First-principles data

Formula, Space group, System, Theory, Remark, Electron effective mass [m_e]
K5Sr2P3, Fmmm, -, DFT-LDA, -, 0.19
trigonal ordered Sn0.5Si0.5C, P3m1, -, GLLB-SC, -, 0.34
Mg2GeSiO6, R3, -, RPBE, -, 0.41
CuAu-ordered Ga0.5Al0.5As, -, -, GGA-PBEsol, doubtful, 0.08
tetragonal Pb2AlTaO6, P4/mmm, -, GGA-PBE, doubtful, 0.42
hexagonal B4N3As, P-6m2, -, WC, -, 0.07
MgCdZn2Si2O8, C2, "-1.5% biaxial strain in the (010) plane, other dimensions held", r2SCAN meta-GGA, -, 0.37
Ga2AlN3, Immm, +0.5% uniaxial strain along [001], r2SCAN meta-GGA, -, 0.30
CsCu2I3, Cmcm, -, GGA-PBE, -, 0.27
cubic Ti5SiN8, F-43m, -1% (001) biaxial strain, GGA-PBE, -, 0.25
ordered GaSe0.5S0.5, -, ultrathin sheet, r2SCAN meta-GGA, doubtful, 0.46
rhombohedral MgZnSn2O6, R3, -, r2SCAN meta-GGA, -, 0.28
2H-WSe2, P63/mmc, +3% shear strain between [1-100] and [0001], GGA-PBEsol, doubtful, 0.44
aluminium nitride (AlN), -, [11-20] axis strained uniaxially by -1.5%, GGA-PBE, -, 0.30
tetragonal Li4Ti2SiGeO10, P-4m2, +3.6% (001) biaxial strain, GGA-PBEsol, -, 1.65
rhombohedral lithium metathioborate (LiBS2), R3m, -, PBE+D3(BJ), -, 0.46